First-principles data

1. a single Ta adatom on hydroxylated monoclinic HfO2(-111), with 2.3 terminal OH and 2.3 bridging OH per nm², including any reaction with the surface: DFT (PBEsol) (remark: the same calculation in r2SCAN+rVV10 missed its lab check; may include a change of the surface itself; it reacts with the surface, and a lower structure may well be missing) energy released on adsorbing a free atom from vacuum (positive if exothermic) 4.90 eV
2. lone Ti adatom on TiN(111) with a complete NH adlayer where the next N atoms would sit, not restricted to non-reactive adsorption: DFT (PBEsol) (remark: the same calculation in r2SCAN+rVV10 missed its lab check; it reacts with the surface, and a lower structure may well be missing; an idealized termination) energy released on adsorbing a free atom from vacuum (positive if exothermic) 6.78 eV